At the DFT-PBEsol level, La3AuS6 in P-1 shows a wavenumber of the lowest-lying optical phonon at the Brillouin zone centre (negative if imaginary) of 35.89 cm^-1.
According to DFT-r2SCAN, the point defect Al_{Ge}^× in Co6AlGe in P4/mmm (32-atom supercell) has a density of states within about 0.4 eV of the Fermi energy of 0.657 states/eV per atom, a spin polarisation near the Fermi level of -53.37 %, a net spin magnetic moment per cell of 37.81 Bohr magnetons and a highest spin moment of any atom of 2.148 Bohr magnetons.
According to EAM (force field), Ta3WMo2 in Cmmm has a B0 of 233 GPa.
According to DFT-r2SCAN, the point defect Hf_{Mo} in cubic perovskite BaMoO3 in Pm-3m (substitution level 1/8) (remark: doubtful) has an energy of substitution of -4.62 eV.
According to DFT (LDA), WIr2In in P4/mmm (remark: doubtful: it includes the strain energy of another functional's geometry) has a heat of formation of -0.22 eV per atom.
At the mTASK level, the point defect Se_{Te}^× (next to 2 Mo and 1 W) in a sheet of WMo2Se3Te3 (27-atom supercell) (remark: doubtful) shows an E_vac − E_CBM of 3.28 eV.
At the r²SCANh level, the point defect Cd_{In} (6-fold site) in barium indate in Pmm2 (12.5% Cd substitution) shows a calculated highest occupied to lowest unoccupied eigenvalue gap of 0.000 eV.
According to DFT-r2SCAN, Zr2Sn2FeNi in P4212 has a density of states within about 0.4 eV of the Fermi energy of 0.700 states/eV per atom.
According to DFT (LDA), Sc4InBiN2 (11-20) in P-6m2 (8.2 Å thick layer) has an E_vac − EF of 3.63 eV.
According to DFT-HSE06, TiTa2Ru4Al (11-20) in R-3m (10.9 Å thick layer) (remark: doubtful: it includes the strain energy of another functional's geometry) has a specific surface energy of 2.72 J m-2.
According to PET-OMAD-S (machine-learned potential), the (100) surface of SrCd2Ge2 in I4/mmm (4.5 Å film) has a specific surface energy of 0.68 J m-2.
At the PET-OMat-S (machine-learned potential) level, the point defect Ba_{Sr} in Sr2Pd4GeAs3 in C222 (substitution level 1/6) shows an energy of substitution of 0.14 eV.
According to OFR2, Cs2AgAuCl4F2 in Fmmm (remark: doubtful: it includes the strain energy of another functional's geometry) has an energy relative to the composition-weighted average of Cs2AgAuF6 and Cs2AgAuCl6 in their I4/mmm forms of 24.17 meV/atom.
At the r²SCAN+rVV10 level, the (11-20) surface of LaCuS2 in P3m1 (8.1 Å film) shows an E_vac − E_CBM of 2.27 eV.
According to DFT-PBEsol, the point defect Sn_{Mn} (site 1 of 2) in CoMn2TiO6 in R3 (substitution level 1/8) (remark: doubtful: the moment doesn't fit the electron count, so bands are partly filled on this k-mesh) has a net spin magnetic moment per cell of 20.13 Bohr magnetons and a highest spin moment of any atom of 3.763 Bohr magnetons.
According to DFT-r2SCAN, the point defect V_{In}^× (next to 4 As) in In2Ga4As5Sb in Pm (24-atom supercell) has an average outward breathing displacement of the defect's nearest neighbours of -0.220 angstrom and a largest displacement of a host atom of 0.260 angstrom.
According to HISS, V substituting for Pd in Pd in Fm-3m (1 in 27) has a density of states within about 0.4 eV of the Fermi energy of 1.001 states/eV per atom.
According to DFT-r2SCAN, Nb substituting for W in WN2 in Fd-3m (1 in 8) has a lattice constant a of 8.550 angstrom, a mean distance between the dopant and its 4 nearest neighbours of 1.918 angstrom and a lattice volume change on a per-atom basis of 1.641 %.
According to B3PW91, Cu4Al2InBS8 in C2 has a median photon energy of the optical transitions of 7.585 eV.
According to DFT-PBEsol, the (100) surface of TlCuBiCl6 in C2 (10.4 Å film) has a highest spin moment of any atom of 0.494 Bohr magnetons.
At the DFT (LDA) level, rhombohedral nickel subsulfide (0001) (9.3 Å thick layer) (remark: doubtful: it includes the strain energy of another functional's geometry) shows a specific surface energy of 1.75 J m-2.
According to r²SCAN+D4, a neutral Sr vacancy in SrPO3F in P21/c (24-atom cell) has a net spin magnetic moment per cell of 2 Bohr magnetons and a highest spin moment of any atom of 0.388 Bohr magnetons.
According to r²SCAN+SOC, the point defect Mg_{Sn}^× in MgPt6Sn in P4/mmm (32-atom supercell) has a density of states within about 0.4 eV of the Fermi energy of 0.653 states/eV per atom.
According to vdW-DF3-opt1, a neutral B interstitial in Pt2Cu3 in C2/m (30-atom cell) has a density of states within about 0.4 eV of the Fermi energy of 0.530 states/eV per atom.